When N [Immm, no. 71] is calculated with MS0 (remark: doubtful), the hole effective mass (harmonic mean over directions) is 6.709 m_e.
When Mg<sub>2</sub>SiO<sub>4</sub> [P-3m1, no. 164] (-2.4% biaxial strain parallel to (0001)) is calculated with rMS-RPBEl, the hole effective mass (harmonic mean over directions) is 3.529 m_e, the strain energy per atom is 9.705 meV/atom and the avg. in-plane stress (+ = tension) is -5.884 GPa.